Within PBEsol on HSE06 geometries, the Ga_Hf–Ta_Hf pair in HfZrO4 in Pc (polar orthorhombic phase, Hf and Zr in alternate (001) planes, charge +1, spin 1/2, about C1 symmetry, nucleus: Zr with 7 O at 2.01 to 2.35 Å, 2.35 Å from the atom with the most spin) (remark: a lower, rearranged state exists) is found to have a C_Q(⁹¹Zr) of -41.1 MHz and a Voronoi spin population of the atom of -0.006 electrons.
The recoil ejection of O from the surface of p(2×1)-O/W(110) with O at 0.5 ML in 3-fold hollow sites (kick 25° from the outward normal at a random open azimuth to the outermost O, which has 3 O-W bonds to the surface, 1.13 nm² cell at 0 K, single trajectory after a 8.207 eV recoil) was studied in r2SCAN molecular dynamics, where its out-of-plane kinetic energy of the oxygen atom at 6.62 fs equals 4.86 eV, its out-of-plane kinetic energy of the oxygen atom at 13.71 fs equals 2.47 eV, its out-of-plane kinetic energy of the oxygen atom at 25.24 fs equals 1.17 eV, its out-of-plane kinetic energy of the oxygen atom at 40.36 fs equals 0.58 eV, its out-of-plane kinetic energy of the oxygen atom at 61.8 fs equals 0.37 eV and its out-of-plane kinetic energy of the oxygen atom at 88.57 fs equals 0.31 eV.
gaseous CoCp(NCMe) (name: (acetonitrile)(cyclopentadienyl)cobalt) was studied in B2GP-PLYP-D3(BJ)//ωB97X-D3(BJ) (remark: not checked against measurements; a ground state's spin is unsure; spin-contaminated; the ion may have a lower form), where its EA (adiabatic) equals 1.47 eV.
Within r²SCAN, an O vacancy with added 2 H near the interface of Al2O3 on As-terminated GaAs(001) (1.8 Å into the amorphous Al2O3 from interface 1, the upper As-terminated (001) face of GaAs against Al2O3) (remark: one site in one model; not checked against measurements) is found to have an energy required to remove 2 H as free atoms, with the charge staying at 0 of 5.08 eV, an energy to remove 2 H atoms to the free-atom limit, Fermi level at the top of the GaAs valence band of 5.08 eV, an energy released on binding 2 free H atoms, E_F at mid-gap of GaAs of 5.08 eV and an E_bind (positive = bound) referenced to 2 H atoms in vacuum, E_F = E_C of GaAs of 5.08 eV.
The band of the bend of OH bonded to two Al (mixed with the bend of OH bonded to two Al and Mo; the 2nd highest in wavenumber of 3 such; 5 modes per cell) at the reacting site after the step O-H* + O-MoF5* → (O)2MoF4* + HF (earlier: MoF6 binds at O-H and loses F as HF) on hydroxyl-terminated α-Al2O3(0001) (15.3 μ-OH/nm²) (slab model with a cell area of 1.4 nm²) was studied in GGA-PBEsol (remark: such values missed their lab check in r2SCAN+rVV10; the product may have lower forms), where its intensity-weighted average harmonic wavenumber equals 923 cm-1.
diffusion of Ti along the Mo(110)–TaN(0001) coincidence boundary, with Ta-terminated WC-type TaN (near-coincidence 15:14 cell, rotated through 0.4°, TaN layer under 1.4% and -0.7% in-plane strain) was studied in GGA-PBEsol (remark: the same calculation in r2SCAN missed its lab check; an idealized interface), where its migration energy of the Ti–vacancy pair on Mo sites along [-111] equals 1.82 eV and its migration energy of the Ti–vacancy pair on Mo sites along [1-12] equals 1.47 eV.
Within HSE06 on r2SCAN geometries, an O atom (bonded to 2 In and 2 Zn at 1.91 to 2.24 Å) in amorphous In-Ga-Zn-O (In:Ga:Zn = 1:1:2) (non-defective cell, melt-quench realization 7) (remark: such values missed their lab check; a learned potential made the glass) is found to have a C_Q(¹⁷O) of -1.93 MHz.
Within harmonic transition-state theory on r2SCAN+rVV10//rev-vdW-DF2, the surface reaction CH3CH2CH2_ads → CH3CHCH2_ads + H_ads on C54-type TiSi2(131) terminated by both Si and Ti atoms (axis convention a < b < c) (remark: the same calculation in rev-vdW-DF2 missed its lab check on barriers) is found to have a log10 of the forward rate coefficient in s⁻¹ at 200 °C of 7.1, a log10 of the forward rate coefficient in s⁻¹ at 300 °C of 8.4, a log10 of the forward rate coefficient in s⁻¹ at 400 °C of 9.2 and a 300 °C reverse rate constant per site at unit coverages, log10(k/s⁻¹) of 9.6.
Within RPBE//rev-vdW-DF2, Pt(cod)* + O* → Pt* + cyclo[CH(O)CH2CH2CHCHCH2CH2CH]* on Pt(111) (cod: 1,5-cyclooctadiene) (remark: the saddle is only one stage's, and another may be higher; DFT didn't follow the whole path) is found to have an activation energy E_a (reference: reactants adsorbed separately) of 3.33 eV.
Within r²SCAN, an In atom (bonded to 6 O; 3.74 Å from the defect) at interstitial H (charge -1; as H on metal; nearest metals In at 1.9 Å, In at 2.2 Å, Ga at 2.9 Å, Zn at 2.9 Å and In at 3.1 Å) in amorphous In-Ga-Zn-O (In:Ga:Zn = 10:1:1) (remark: such values missed their lab check, which had only other elements; a learned potential made the glass; usually not the lowest form at this charge) is found to have a QCC C_Q for In-115 of -203 MHz and a quadrupolar asymmetry of 0.40.
O3* → O2* + O* on Cp-precovered Rh(211) (1.7 Cp/nm²) (periodic surface cell of 1.78 square nanometres) was studied in r2SCAN+rVV10//rev-vdW-DF2 (remark: the same calculation in rev-vdW-DF2 missed its lab check on clean surfaces' barriers; an adsorbed state may be short-lived; it may split as it lands; the search may have missed a lower arrangement of the layer; no saddle was found on the path; the slab's lower magnetic state isn't used), where its E_a along the proposed path (from the adsorbed reactant) equals 0.00 eV.
Within r²SCAN, a free-standing 1.15 nm diameter [2-1-10] nanowire of Ta2N in P-3m1 (24 atoms per repeat, as Ta16N8, 300 K, current along the wire) (remark: not checked against measurements; magnetic here, unlike the bulk, perhaps spuriously) is found to have a ballistic conductance of 4.78 G₀, a G_ballistic/A of 0.355 ×10¹⁵ S/m², an area-normalized ballistic conductance relative to bulk of 0.505, a relative conductivity σ/σ_bulk (constant-τ approximation, same τ for both) of 0.248 and a majority-spin ballistic conductance fraction G_maj/(G_maj + G_min) of 52 %.
CH3 coadsorbed with a pre-existing Cp adlayer (3.0 per nm²) on Al/Sc-terminated Al3Sc(111) (periodic surface cell of 2.03 square nanometres) was studied in RPBE//rev-vdW-DF2 (remark: the same calculation in rev-vdW-DF2 missed its lab check on clean surfaces; the surface itself rearranges; may include a further rebuilding of the surface; the clean surface's cell may differ in width), where its ΔE_ads relative to the clean surface (positive = weaker adsorption) equals 0.29 eV.
Within DD-RSH-CAM, a La_Ti center in rhombohedral BaTiO3 (remark: less sure for a partly filled d or f shell; this method missed its lab check) is found to have a (+/−) charge transition level above the VBM of 1.50 eV and a (+/−) charge transition level below the CBM of 3.69 eV.
an As vacancy in the interfacial region of pseudomorphic In0.5Al0.5As on In0.5Ga0.5As(001) (5.1 Å into the In0.5Al0.5As from interface 1, at a site bonded to 2 Al + 2 In, Fermi level at the VBM of In0.5Ga0.5As, against grey As) was studied in r²SCAN (remark: one site in one model; includes a wider rearrangement of the stack; not checked against measurements), where its E_form(q = -2) equals 4.89 eV.
Ni at the coincidence interface of Ir(111) with O-terminated α-quartz SiO2(0001) (one solute atom per 0.83 nm², matched at 13:4 surface cells, rotated by 13.9°, SiO2 strained by -0.4% and -0.4%) was studied in r²SCAN (remark: not checked against measurements; an idealized interface, with no sites tried inside the SiO2; the partner has distorted; may depend strongly on the coverage; the fracture surfaces are metastable; the bare oxygen-rich face may have a lower form), where its solute free-surface segregation energy, Ir fracture surface vs bulk Ir substitutional site (negative if favourable) equals -0.32 eV.
Within ωB97X-D3(BJ), the VOCl3···N2H4 precursor complex on the gas-phase protolysis pathway to VO(NH2NH)Cl2 + HCl (singlet state) is found to have a V–Cl distance (bond broken in the reaction) of 2.21 Å, a Mayer bond index of the V-Cl bond that the reaction cleaves of 0.98, a H–N distance (bond broken in the reaction) of 1.02 Å, a Mayer bond index of the H-N bond that the reaction cleaves of 0.97, a V–N distance (bond formed in the reaction) of 2.18 Å and a MBO(V–N) for the bond formed during the reaction of 0.60.
the elementary step *RuF5 + *Al → *RuF4 + *AlF on the Al–Ru-terminated (110) surface of RuAl was studied in harmonic transition-state theory on optB88-vdW//rev-vdW-DF2 (remark: the same calculation in rev-vdW-DF2 missed its lab check on barriers), where its log10 of the forward rate coefficient in s⁻¹ per surface site at 200 °C, for unit coverages of the reactants equals 13.0, its log10 of the forward rate coefficient in s⁻¹ per surface site at 300 °C, for unit coverages of the reactants equals 13.1, its log10 of the forward rate coefficient in s⁻¹ per surface site at 400 °C, for unit coverages of the reactants equals 13.1 and its 300 °C reverse rate constant per site at unit coverages, log10(k/s⁻¹) equals -5.7.
Zn2SnO4 (P4122) with Zr at 1.5×10²¹ cm⁻³ on 12.5% of Sn sites (neutral dopants in a periodic supercell, undoped r2SCAN lattice parameters, without SOC) was studied in LAK on r2SCAN geometries (remark: not checked against measurements), where its average energy above the valence band maximum of the Zr d level in the conduction band equals 5.29 eV, its minimum energy E_min of the Zr d-derived band in the CB (vs. VBM) equals 4.85 eV, its Zr d-level top in the CB (relative to VBM) equals 5.72 eV, its filling fraction of the Zr d band within the conduction band equals 0.0 % and its Zr character of the Zr d level in the conduction band equals 61 %.
An N atom (in C6H18N3Ti; bonded to 2 C and Ti) of the adsorbed product of the step O-H* + Ti(NMe2)4 → O-Ti(NMe2)3* + HNMe2 on hydroxylated monoclinic ZrO2(-111) surface (4.5 bridging OH/nm²) (at a coverage of 0.75/nm²) was studied in HSE06 ΔSCF on r2SCAN+rVV10 geometries (remark: its lab check passed, but had no case like this; the product may have lower forms), where its binding energy E_b of the nitrogen 1s level with respect to the vacuum level of the surface without adsorbates (calibrated to one measured line) equals 402.26 eV.
Within r2SCAN+rVV10, one H2O molecule in amorphous Y2Si2O7 network (at one cell's bottleneck, in a ring of 3 Y, 3 Si and 6 O atoms, centred 1.95 Å from the nearest atom of the undisturbed glass, closest contact H to O 1.47 Å, at the transition state) (remark: a learned potential made the glass; for the intact gas, which may also react with the glass; a lower path may be missing) is found to have a net charge of the molecule from Bader analysis of -0.06 e, a maximum bond length in the molecule of 1.002 Å, a largest atomic displacement u_max (glass atoms only) of 0.40 Å and a strain energy stored in the glass of 1.12 eV.
Within RPBE//r2SCAN+rVV10, the removal of one surface atom as GaF3(g) on GaN(10-10) with one F on each top Ga and one H on each top N, after 4.1 N per nm² are each replaced by 3 F (in-plane supercell area: 0.99 nm2) (remark: not checked against measurements; an upper bound) is found to have an energy required for removal at the least strongly held site found, any ligands being taken from the surface of 0.89 eV.
the gas-phase silylation Cu(dmap)2 + Si2H6 → Cu(SiH3)(dmap) + SiH3OCH(CH2N(CH3)2)(CH3) (dmap: 1-dimethylamino-2-propoxide) was studied in ωB97X-D3(BJ), where its ΔS_rxn at 298 K and 1 bar equals 46.1 J/(mol K) and its ΔZPVE from reactants to products equals 3.8 kJ/mol.
Within r²SCAN, a missing silicon atom with 2 added H near the interface of amorphous SiO2 on amorphous InGaZnO4 (depth in a-SiO2 = 1.8 Å, relative to interface 1) (remark: one site in one model; a metastable level in HSE06; includes a wider rearrangement of the stack; the same calculation in HSE06 missed its lab check) is found to have a Fermi level above the amorphous InGaZnO4 VBM at which charge states +2 and +1 have equal formation energy of 0.49 eV and a Fermi level above the amorphous InGaZnO4 VBM at which charge states +1 and 0 have equal formation energy of 0.57 eV.
Within LAK ΔSCF on r2SCAN geometries, a Hf atom (bonded to 6 O at 2.05 to 2.18 Å and 1 H at 2.21 Å; bonded to the added H; 2.8 Å into the monoclinic HfO2(010) from the electrode's outer plane) at H on O's site (1.8 Å into the monoclinic HfO2(010) from the electrode's outer plane) in a stack of monoclinic HfO2(010) between W(110) electrodes with 5.6 more O per nm² (remark: atoms' shifts narrowly missed their lab check; one small model of the interface; includes a wider rearrangement of the stack; without the defect, a final state screened by an electron from the metal, up to 1 eV under the poorly screened one; a final state screened by an electron from the metal, up to 1 eV under the poorly screened one; the frozen core made Hf's shifts 21% too large in test molecules) is found to have a change in the same atom's Hf 4f binding energy on introducing the defect of -0.65 eV.
The B_C–v_Si pair in 4H-SiC (on the hexagonal C and hexagonal Si sites, net moment 0 μB at charge +1 and 1 μB at charge 0) was studied in r²SCAN (remark: one charge is never the lowest (negative U); the same atoms are lower as another defect; the spin is unsure; it has rearranged away from the named sites; the carrier changes its orbital on the way; such barriers missed their lab check, and real ones can be far lower), where its Marcus barrier for electron capture in charge state +1 equals 0.03 eV, its classical barrier for hole capture at charge state 0 (configuration-coordinate diagram) equals 1.16 eV and its Marcus barrier for hole capture in charge state 0 equals 0.81 eV.
Within HSE, Hf0.5Zr0.5O2:Mg,W (6.25 and 6.25 cat%, respectively) in the monoclinic P21/c phase (fully relaxed Hf14Zr14Mg2W2O64 supercell, one special quasi-random structure) (remark: not checked against measurements) is found to have a minimum pseudocubic lattice parameter of 5.122 Å, an intermediate pseudocubic lattice parameter of 5.159 Å and a longest pseudocubic lattice parameter of 5.301 Å.
an O vacancy with added Cl near the interface of orthorhombic Hf0.5Zr0.5O2(100) on amorphous Al2O3 (0.7 Å into the amorphous Al2O3 from interface 1) was studied in r²SCAN (remark: one site in one model; a lower structure may be missing; not checked against measurements), where its energy of the passivation reaction with Cl2 molecules (negative if exothermic), Fermi energy at mid-gap of o-phase Hf0.5Zr0.5O2 equals -0.40 eV and its passivation reaction energy (negative if exothermic) from HCl, releasing 1/2 H2 (Fermi level at mid-gap of orthorhombic Hf0.5Zr0.5O2) equals 0.57 eV.
Within r²SCAN, interstitial Cl in amorphous In-Ga oxide (In:Ga = 1:5) (remark: a learned potential made the glass; not checked against measurements; a lower hop is often missed; one hop doesn't show how mobile it is) is found to have a site-to-site σ of the lowest single-hop barrier, Cl moving in charge state -1 of 0.71 eV.
Within HSE, Ta on Hf's site near the interface of monoclinic HfO2(001) on amorphous SiO2 (m-HfO2, 1.0 Å from interface 2, 7×O coordination) (remark: one site in one model; this method missed its lab check) is found to have an isotropic HFCC (181Ta) of the atom with the largest spin population, charge state -1 of -307.2 MHz.
Within r2SCAN+rVV10, the reaction Zr-O + NH3 → Zr-NH2 + H-O of one molecule with one Zr-O bond in amorphous ZrSiO4 network (reaction product at a typical 2.19 Å bond, attacked Zr 7-fold coordinated by O, leaving O bound to 1 Si and 2 Zr at 102° and 105° to the bond) (remark: a learned potential made the glass; other bonds change too) is found to have a Bader charge on Zr at the site of attack of 2.59 e, a net atomic charge of the leaving O from Bader analysis of -1.49 e, a Bader charge of the nitrogen from the molecule of -1.42 e and a q_Bader(transferred H) of 0.68 e.
interfacial Sb in the coincidence cell of Cu(111) on Ta-terminated trigonal Ta2N(0001) (one solute per 0.72 nm² of interface, lattice-matched at 13:9 surface cells with a 13.9° twist, mismatch strain of -1.2% and -1.2% taken up by Ta2N) was studied in r²SCAN (remark: this method missed its lab check; an idealized interface, with no sites tried inside the Ta2N; the conductor would break within itself first), where its Rice-Wang embrittlement energy per solute atom, signed negative for embrittlers and positive for cohesion enhancers, solute ending up on the Cu fracture surface equals -1.67 eV and its change in work of separation per unit area (solute on the Cu fracture surface) equals -0.37 J m-2.